When CaSe$_{2}$ in C2/c is calculated with GGA-PBEsol, the K$_{0}$ is 46 GPa.
We ran r²SCAN on SnAl$_{2}$SrBa$_{2}$O$_{9}$ in P-3m1 ((0001) in-plane biaxial strain of +2.25%, no out-of-plane cell relaxation) and found that its mean nearest-neighbor separation is 2.134 Å, its shortest center-to-vertex distance in the O coordination polyhedron is 1.953 Å and its distance from O to its farthest first-shell neighbor is 2.091 Å.
When WFe$_{5}$Si$_{4}$ in P4/mmm is calculated with HSE06, the elastic stiffness constant C$_{33}$ is 536.9 GPa, the elastic stiffness constant C$_{44}$ is 134.9 GPa, the ν (Hill average) is 0.284, the longitudinal wave velocity of the polycrystalline aggregate is 7.465 km s⁻¹, the transverse elastic wave velocity in the polycrystal is 4.102 km s⁻¹ and the Debye temperature derived from elastic moduli is 621.9 K.
We ran PBEsol+DMFT on SnCo$_{2}$Ni$_{5}$ in I4/mmm (under 10 GPa pressure) and found that its maximum long-time d-shell magnetic moment in the paramagnetic phase is 1.050 Bohr magnetons, its largest equal-time local magnetic moment of any d shell is 1.673 Bohr magnetons and its QP mass enhancement is 2.296.
We ran GGA-PBEsol on Bi$_{2}$PrLi$_{3}$ in P-3m1 and found that its enthalpy of formation is -0.70 eV atom⁻¹.
We ran rev-vdW-DF2 on PtHf$_{3}$Se$_{8}$ in P-1 (ordered C2/m structure) and found that its cell volume per atom is 24.2 A^3/atom.
When PbAgKSe$_{2}$ in P2/c is calculated with BEEF-vdW (remark: doubtful: it includes the strain energy of another functional's geometry), the enthalpy of formation is -0.59 eV atom⁻¹.
We ran r²SCAN on Ga$_{2}$Cu$_{4}$AgLiS$_{8}$ in Amm2 (+1% biaxial strain parallel to (010)) and found that its mean density of states in a window of roughly ±0.4 eV centred on E$_{F}$ is 0.647 states/eV per atom, its energy relative to the unstrained structure is 1.065 meV per atom and its mean biaxial stress (tension positive) is 0.864 GPa.